{"formula": "Ni3V", "sg": "#194", "case": "(10-10) facet, 8.5 Å thick film", "xc": "r²SCAN+rVV10", "surface energy σ [J m⁻²]": 2.89}
{"formula": "Mo2N4RuTi", "sg": "#164", "case": "(11-20) facet, 7.1 Å thick film", "xc": "GAM", "remark": "doubtful: it includes the strain energy of another functional's geometry", "surface energy σ [J m⁻²]": 1.66}
{"formula": "InTi3", "sg": "#221", "case": "(111) facet, 7.1 Å thick film", "xc": "PBEsol", "surface energy σ [J m⁻²]": 1.90}
{"formula": "Ti4Mo3", "sg": "Cm", "case": "(010) surface, 6.3 Å film", "xc": "r2SCAN", "surface energy σ [J m⁻²]": 2.56}
{"formula": "CuIn6Sb2", "sg": "#189", "case": "(10-10) facet, 20.4 Å thick film", "xc": "BEEF-vdW", "remark": "doubtful: it includes the strain energy of another functional's geometry", "surface energy σ [J m⁻²]": 0.33}
{"formula": "Cl6CrNaTl2", "sg": "#164", "case": "(10-10) facet, 6.0 Å thick film", "xc": "PBEsol", "surface energy σ [J m⁻²]": 0.08}
{"formula": "Mn4Si2Y", "sg": "#65", "case": "(100) facet, 9.6 Å thick film", "xc": "optB88-vdW", "remark": "doubtful: it includes the strain energy of another functional's geometry", "surface energy σ [J m⁻²]": 2.70}
{"formula": "Co2ScTi", "sg": "#225", "case": "(110) facet, 4.3 Å thick film", "xc": "MACE-MPA-0 (machine-learned potential)", "surface energy σ [J m⁻²]": 1.43}
{"formula": "RbHgBr3", "sg": "C2/m", "case": "(110) surface, 8.3 Å film", "xc": "WC", "remark": "doubtful: it includes the strain energy of another functional's geometry", "surface energy σ [J m⁻²]": 0.06}
{"formula": "C2GeSi3", "sg": "#31", "case": "(100) facet, 7.8 Å thick film", "xc": "LDA", "remark": "doubtful: it includes the strain energy of another functional's geometry", "surface energy σ [J m⁻²]": 1.96}
{"formula": "C6Ti5Zr", "sg": "#12", "case": "(010) facet, 9.3 Å thick film", "xc": "r²SCAN+SOC", "remark": "doubtful: it includes the strain energy of another functional's geometry", "surface energy σ [J m⁻²]": 3.81}
{"formula": "HgMgTe3Zn", "sg": "#8", "case": "(010) facet, 4.5 Å thick film", "xc": "SevenNet-0 (machine-learned potential)", "surface energy σ [J m⁻²]": 0.15}
{"formula": "NbSbSi", "sg": "#129", "case": "(100) facet, 5.4 Å thick film", "xc": "r2SCAN", "surface energy σ [J m⁻²]": 1.77}
{"formula": "CaF6Ti", "sg": "#12", "case": "(100) facet, 12.3 Å thick film", "xc": "HSEsol", "remark": "doubtful: it includes the strain energy of another functional's geometry", "surface energy σ [J m⁻²]": 0.32}
{"formula": "MgPt2Al", "sg": "I4/mmm", "case": "(100) surface, 10.2 Å film", "xc": "PBEsol", "surface energy σ [J m⁻²]": 1.61}
{"formula": "Cu2O", "sg": "#224", "case": "(311) facet, 5.1 Å thick film", "xc": "vdW-DF", "remark": "doubtful: it includes the strain energy of another functional's geometry", "surface energy σ [J m⁻²]": 0.74}